formula & symmetry & case & functional & remark & calculated band gap [eV] \\
\hline
Gd$_{3}$ScO & Pm$\bar{3}$m & (001)-plane biaxial strain: -1.2% & rMS-RPBEl & not the ground state & 0.00 \\
ordered Rb$_{0.5}$K$_{1.5}$ZnAsH & Pm, #6 & -2.4% uniaxial deformation along [001] & M06-SX & - & 2.35 \\